Simulation summary

Compound & Symmetry & Functional & C$_{44}$ [GPa] & Hill-averaged Poisson ratio & Longitudinal wave speed c$_{L}$ in a polycrystal [km s⁻¹] & S-wave velocity of the polycrystalline material [km s⁻¹] & Θ$_{D}$ (elastic) [K] \\
\hline
AuZr$_{3}$Hf$_{3}$Sb$_{2}$ & P$\bar{6}$2m & PET-OMat-S (machine-learned potential) & 66.28 & 0.327 & 4.085 & 2.070 & 246.5 \\